compound; symmetry; system; method; remark; result; experiment
CdI2; P-3m1; -; mBEEF; doubtful: it includes the strain energy of another functional's geometry; E_form -0.74 eV atom⁻¹; CdI2 (phase not stated): formation enthalpy -48 kcal/mol (298 K)
ordered In0.5Ga1.5S3; P1; -; PET-OMat-S+D3(BJ) (machine-learned potential); -; bulk modulus B 36 GPa; -
(1 0 0)-oriented Ru4NiSi5 surface; C2/m; 17.6 Å film; TM; -; vacuum work function 4.87 eV; -
CuCr2O4; Fd-3m; neutral H interstitial, 28-atom cell, from the pure elements; DFT-LDA; doubtful: it includes the strain energy of another functional's geometry; ΔEf -0.18 eV; -
(1 1 0)-oriented RhCo4 surface; I4/mmm; 7.2 Å film; GGA-PBEsol; -; "mean NN distance 2.385 Å; separation of the film's two opposite outermost atomic planes 5.606 Å; closest atom–atom distance 2.344 Å"; -
Nb3Ru5B2; P4/mbm; V_Ru[0] center (4-fold site), 40-atom cell, from the pure elements; r2SCAN meta-GGA; -; ΔEf 2.84 eV; -
DyCd; Pm-3m; -; GGA-PBEsol; -; E_form -0.33 eV atom⁻¹; -
Hf2IrAl3; R-3m; Hf_Al[0] center, 24-atom cell, from the pure elements; SCAN; doubtful: it includes the strain energy of another functional's geometry; ΔEf 1.20 eV; -
Ga3AlN3P; R3m; As_N center, 8.33% As; HSE06 hybrid DFT; -; "computed largest gap near EF 0.451 eV; computed energy gap between occupied and unoccupied states 0.451 eV"; -
TiPdGe; P-6m2; (11-20) surface, 4.3 Å film; SevenNet-l3i5 (machine-learned potential); -; γ_surf 1.25 J/m²; -
SrLaTeSe; R3m; -; GGA-PBEsol; -; bulk modulus B 53 GPa; -
Ba2LaSbO6; C2/m; Bi_Sb center, 1 in 4; OFR2; doubtful: it includes the strain energy of another functional's geometry; energy of substitution 2.50 eV; -
Zr6CN; P-31c; -; GGA-PBEsol; -; average DOS within approximately ±0.4 eV of the Fermi level 0.900 states/eV per atom; -
Ga4N3P; I-42m; P_N[0] center (site 2 of 2), 32-atom cell, from the pure elements; HSE06 hybrid DFT; doubtful: it includes the strain energy of another functional's geometry; ΔEf 1.60 eV; -
(11-20)-oriented BaOsCoO6 surface; P312; 10.2 Å film; GGA-PBEsol; -; maximum local spin moment 2.127 μ_B; -
In3S4; I41/amd; Ti substituting for In (4-fold site), 1 in 12; PET-OMat-S (machine-learned potential); -; energy of substitution -1.21 eV; -